DFT results

Formula & Symmetry & System & Functional & Largest displacement of a host atom [Å] \\
\hline
HfGeSi$_4$N$_8$ & I-4, #82 & neutral Li interstitial (Li$_\text{i}$), 28-site supercell & DFT-PBEsol & 0.388 \\
Ni & Fm-3m & neutral O interstitial, 27-atom cell & DFT-PBE & 0.133 \\
ordered Sc$_{0.5}$In$_{0.5}$N & P-6m2, #187 & neutral In self-interstitial (In$_\text{i}$), 32-site supercell & DFT-PBEsol & 0.469 \\
ordered Hg$_{0.5}$Zn$_{0.5}$O & R3m, #160 & neutral Cu interstitial (Cu$_\text{i}$), 28-site supercell & DFT-PBEsol & 0.643 \\
Ge2Sc2Te5 & P-3m1 & neutral Cu interstitial, 36-atom cell & rev-vdW-DF2 & 0.073 \\
AgAlTe$_2$ & R-3m, #166 & neutral Li interstitial (Li$_\text{i}$), 28-site supercell & DFT-PBEsol & 0.194 \\
α-Ge$_3$N$_4$ & - & neutral Cu interstitial (Cu$_\text{i}$), 28-site supercell & DFT-PBEsol & 0.288 \\
PtZn$_2$ & Fm-3m, #225 & neutral N interstitial (N$_\text{i}$), 24-site supercell & DFT-PBE & 1.087 \\